DFT results

Calculations on CsCl-type AuY with PBE yield a density of states within about 0.4 eV of the Fermi level of 0.685 states/eV per atom.

Calculations on NaCl-type scandium monoselenide with SCAN yield a density of states within about 0.4 eV of the Fermi level of 0.553 states/eV per atom.

Calculations on L10 CuPd in P4/mmm with PBEsol (remark: doubtful) yield a density of states within about 0.4 eV of the Fermi level of 0.646 states/eV per atom.

Calculations on bcc tantalum with optB88-vdW yield a density of states within about 0.4 eV of the Fermi level of 1.287 states/eV per atom.